{"formula": "Ba3GeSe5", "sg": "I4/mcm", "xc": "MACE-MPA-0+D3(BJ) (machine-learned potential)", "cell volume per atom [A^3/atom]": 30.3}
{"formula": "Cd2HgSe3", "sg": "Imm2", "xc": "r2SCAN", "theoretical minimum vertical band gap [eV]": 0.438}
{"formula": "Ti3Pt3Ge2Pb", "sg": "I-4m2, tetragonal", "xc": "LDA (VWN)", "hole effective mass (harmonic mean over directions) [m₀]": 0.627}
{"formula": "Ru2Si", "sg": "Fm-3m", "case": "at 4 GPa", "xc": "HSE06", "cell volume per atom [A^3/atom]": 14.1}
{"formula": "CoNiVSi3", "sg": "I212121", "xc": "HSEsol", "theoretical band gap Eg [eV]": 0.43}
{"formula": "Ca2La4CoNi3", "sg": "Cm", "xc": "PBEsol", "near-Fermi-level density of states (DOS, window half-width ≈ 0.2 eV) [states/eV per atom]": 0.835}
{"formula": "CsRbLiRhBr6", "sg": "P3m1, trigonal", "case": "(11-20) biaxial strain, ε = -1.5%", "xc": "r2SCAN", "frequency of the lowest Γ-point optical mode (negative values denote imaginary frequencies) [cm-1]": 36.92, "average ε∞": 3.517, "polarization-averaged long-wavelength refractive index": 1.875}
{"formula": "Fe3CoSn8", "sg": "P422, tetragonal", "xc": "r2SCAN", "frequency of the lowest Γ-point optical mode (negative values denote imaginary frequencies) [cm-1]": 72.97}
{"formula": "Ti2InC MAX phase", "case": "-2.25% [0001] uniaxial strain", "xc": "LDA", "near-Fermi-level density of states (DOS, window half-width ≈ 0.2 eV) [states/eV per atom]": 0.306, "strain energy per atom [meV atom⁻¹]": 6.171, "σ (uniaxial, tension positive) [GPa]": -6.005}
{"formula": "SrAu2Zn", "sg": "R-3m, rhombohedral", "case": "with the lattice vectors of SrRh2Zn", "xc": "r2SCAN", "frequency of the lowest Γ-point optical mode (negative values denote imaginary frequencies) [cm-1]": 72.97, "ab-plane electron-phonon resistivity at 300 K [μΩ-cm]": 8.568, "phonon-limited electrical resistivity ρc at 300 K [μΩ-cm]": 39.00, "electron-phonon coupling constant λ": 0.379, "electronic mean free path ℓ at 300 K [nm]": 11.92}
{"formula": "ordered GaP0.8Sb0.2", "sg": "Cm, monoclinic", "xc": "optB88-vdW", "remark": "doubtful: it includes the strain energy of another functional's geometry", "formation energy per atom [eV per atom]": -0.34}
{"formula": "ordered HfS0.5SeTe0.5", "sg": "P3m1, trigonal", "xc": "rVV10", "near-Fermi-level density of states (DOS, window half-width ≈ 0.2 eV) [states/eV per atom]": 0.194}
{"formula": "SrPb2F6", "sg": "Immm, orthorhombic", "xc": "PBEsol", "theoretical minimum vertical band gap [eV]": 4.737}
{"formula": "B1 InSe", "xc": "optB88-vdW", "cell volume per atom [A^3/atom]": 26.4}
{"formula": "Co2Ni3Ag", "sg": "P4/mmm, tetragonal", "xc": "PBEsol", "cell volume per atom [A^3/atom]": 11.5}
{"formula": "HfNbSi2C4", "sg": "P3m1, trigonal", "case": "(0001) biaxial strain, ε = -0.75%", "xc": "MACE-MPA-0 (machine-learned potential)", "strain energy per atom [meV atom⁻¹]": 1.278, "average in-plane stress (tensile positive) [GPa]": -2.116}
{"formula": "ordered In0.75Ga0.25Se0.75S0.25", "sg": "R3m, rhombohedral", "case": "sheared by +3% between the [1-100] and [0001] axes", "xc": "r2SCAN+D3(BJ)", "average nearest-neighbor distance [Å]": 2.568, "shortest Ga nearest-neighbour distance [Å]": 2.509, "distance from gallium to the furthest atom in its first coordination sphere [Å]": 2.613}
{"formula": "ordered Cd0.5Hg0.25Zn0.25S", "sg": "R3m, rhombohedral", "xc": "PBEsol", "bulk modulus K [GPa]": 64}
{"formula": "MgThI2Br4", "sg": "C2/m", "xc": "r2SCAN+rVV10", "remark": "doubtful: it includes the strain energy of another functional's geometry", "formation energy per atom [eV per atom]": -1.87}
{"formula": "WNi2Cu", "sg": "P4/mmm", "xc": "r2SCAN", "theoretical band gap Eg [eV]": 0.00}
{"formula": "ZrAu2Ga", "sg": "Fm-3m, cubic", "case": "with the lattice vectors of ZrCu2Ga", "xc": "MS-PBEl", "near-Fermi-level density of states (DOS, window half-width ≈ 0.2 eV) [states/eV per atom]": 0.263}
{"formula": "CaLi2", "sg": "Fd-3m, cubic", "case": "with the lattice vectors of CaAl2", "xc": "r2SCAN+SOC", "theoretical band gap Eg [eV]": 0.00}
{"formula": "RbCdSbBr3Cl3", "sg": "P1, triclinic", "case": "+1.6% [100] uniaxial strain", "xc": "r2SCAN", "distance from antimony to the furthest atom in its first coordination sphere [Å]": 2.827, "mean transverse strain ε_trans [%]": -0.679}
{"formula": "ordered ZrTaSi0.5Ge0.5", "sg": "Imma, orthorhombic", "case": "(001) biaxial strain, ε = -1%", "xc": "PBEsol", "cell volume per atom [A^3/atom]": 17.7}
{"formula": "BaCu2AlS4", "sg": "I-42m, tetragonal", "xc": "MS-PBEl", "near-Fermi-level density of states (DOS, window half-width ≈ 0.2 eV) [states/eV per atom]": 0.477}
{"formula": "ordered Hf0.5Zr0.5GeO4", "sg": "Cm, monoclinic", "case": "under 15 GPa", "xc": "HSE06", "theoretical band gap Eg [eV]": 6.01}
{"formula": "Hf4AlPC2", "sg": "P-6m2, hexagonal", "xc": "PET-MAD-S 1.6 (machine-learned potential)", "elastic stiffness c44 [GPa]": 136.7, "Poisson's ratio from the Hill-averaged bulk and shear moduli": 0.185, "longitudinal wave velocity of the polycrystalline aggregate [km s⁻¹]": 5.444, "polycrystalline transverse sound velocity [km s⁻¹]": 3.385, "Debye temperature from elastic constants [K]": 443.7}
{"formula": "AlSn3Cu2", "sg": "Fmm2, orthorhombic", "xc": "LDA", "near-Fermi-level density of states (DOS, window half-width ≈ 0.2 eV) [states/eV per atom]": 0.351}
{"formula": "CuInTe2", "sg": "I-42d", "case": "-3% uniaxial strain along [100]", "xc": "PET-OMAD-S (machine-learned potential)", "strain energy per atom [meV atom⁻¹]": 2.392, "σ (uniaxial, tension positive) [GPa]": -0.817}
{"formula": "Ti2V2C3", "sg": "I4/mmm", "xc": "PBEsol", "theoretical band gap Eg [eV]": 0.00}
{"formula": "Sn2Cd3SSe4", "sg": "R3m", "xc": "vdW-DF2", "near-Fermi-level density of states (DOS, window half-width ≈ 0.2 eV) [states/eV per atom]": 0.082}
{"formula": "SrPt4O8", "sg": "R-3m, rhombohedral", "xc": "r2SCAN", "remark": "without LO-TO splitting", "highest optical phonon frequency at Γ [cm-1]": 543}